DFT results

monoclinic As2Te3, Ag_As defect, at the 4i position with 6 Te nearest neighbours at 2.87 Å on average by r2SCAN+rVV10 (remark: the spin is unsure; this charge state isn't settled) => local magnetic moment on the Ag atom in charge state -1, within its PAW sphere 0.10 μ_B